Crystal; System; Method; Remark; Valence-band maximum relative to that of the wurtzite phase, aligned at the anions [eV]; Conduction-band offset relative to the wurtzite phase, aligned at the anions [eV]
Be+Hf co-substituted rocksalt AlN (cation-site fractions: 25% Be, 25% Hf); relaxed lattice parameters and positions (zero stress), one Al24Be12Hf12N48 SQS, no configurational averaging; HSE06 on r²SCAN+rVV10 geometries; not checked against measurements; 0.21; -0.39